Calculated properties

| compound | symmetry | system | method | E_vac − E_VBM [eV] | expt. |
|---|---|---|---|---|---|
| Ba2GeO4 | P21/c | (001) surface, ending in Ba over O, from the bulk band edges | r²SCAN | 4.43 | - |
| indium gallium aluminum oxide InGa2AlO6 | C2/c, no. 15 | (001) surface, terminated by O over 2 O, from the bulk band edges | HSE06 | 8.18 | - |
| copper tin iridium sulfide CuSnIrS4 | Imma, no. 74 | (100) surface, terminated by S over CuIrS2, from the bulk band edges | r²SCAN | 6.08 | - |
| TlZnPO4 | P21 | (101) surface, ending in O over Tl2O, from the bulk band edges | r²SCAN | 6.45 | - |
| BaMg2Si2O7(11-2) surface | C2/c, no. 15 | terminated by Ba over BaO and 4 O, from the bulk band edges | r²SCAN | 6.33 | - |
| wurtzite CuI | P63mc | (11-20) surface, ending in CuI over CuI, from the bulk band edges | HSE06 | 5.49 | CuI (F-43m): ionisation energy 6 eV (photoemission threshold) |
| Ge4Te3Se | P2/c | (001) surface, ending in 2 Ge over Te3Se, from the bulk band edges | r2SCAN+rVV10 | 4.28 | - |
| strontium hafnium titanium oxide Sr3HfTi2O9 | P-3m1, no. 164 | (01-11) surface, terminated by HfTi2O6 over Sr3O3, from the bulk band edges | r²SCAN | 6.13 | - |
| alpha-Ca3N2(110) surface | - | terminated by Ca2N over Ca2N2, from the bulk band edges | r²SCAN | 3.07 | - |
| InSbS | Cm | (010) surface, ending in InSbS over InSbS, from the bulk band edges | HSE06 | 5.23 | - |
| SrIrTeO6(10-11) surface | P312, no. 149 | terminated by O over O and Te, from the bulk band edges | r²SCAN | 5.44 | - |
| tantalum niobium oxide TaNbO5 | Cc, no. 9 | (20-1) surface, terminated by a half-occupied layer of O over Nb and 2 O, from the bulk band edges | r²SCAN | 9.02 | - |
| InAsS3(001) surface | Pnma, no. 62 | terminated by S over As, from the bulk band edges | HSE06 | 6.60 | - |
| CuInSiTe4 | I-4 | (110) surface, ending in Te over Si, from the bulk band edges | r2SCAN+rVV10 | 5.27 | - |
| C12H16AgBF4N4O2(111) surface | P-4, no. 81 | terminated by a half-occupied layer of H over 2 H, a half-occupied layer of C, CN (out of CH2N), H, C (out of CN) and H, from the bulk band edges | r2SCAN+rVV10 | 6.70 | - |
| calcium bismuth oxide Ca2Bi2O5 | P-1, no. 2 | (100) surface, terminated by Bi over O, from the bulk band edges | HSE06 | 5.00 | - |
| Cu2C5NH4SCl(010) surface | Pc, no. 7 | terminated by Cl over Cu and Cu, from the bulk band edges | HSE06 | 5.96 | - |
| Ca4N2S(130) surface | Cmcm, no. 63 | terminated by CaS over 2 Ca, from the bulk band edges | HSE06 | 3.57 | - |
| rhombohedral Ge4Sb2Te7(0001) surface | - | terminated by Te over Sb, from the bulk band edges | r2SCAN+rVV10 | 4.40 | - |
| KSn(C2O4)F(100) surface | P21/c, no. 14 | terminated by Sn over O, from the bulk band edges | r2SCAN+rVV10 | 5.81 | - |
| monoclinic Gd2MoO6(100) surface | - | terminated by O over O and Gd, from the bulk band edges | HSE06 | 6.74 | - |
| Cd(OH)Cl | P63mc | (10-10) surface, ending in half a plane of O2H2 over CdCl, from the bulk band edges | HSE06 | 8.41 | - |
| barium bismuth selenide Ba3Bi2Se6 | C2/m, no. 12 | (001) surface, terminated by a half-occupied layer of Se over Bi, from the bulk band edges | HSE06 | 5.50 | - |
| CaWO4 | I41/amd | (110) surface, ending in 2 O over CaW, from the bulk band edges | HSE06 | 9.00 | - |